DFT results

r²SCAN+rVV10 run on CuSr2 in C2/m finished: formation energy from the elements = -0.02 eV atom⁻¹
DFT (r2SCAN) run on sodium azide in R-3m, (10-14) facet, N-terminated, with NaN beneath, from the bulk band edges finished: ionization potential (IP) = 5.84 eV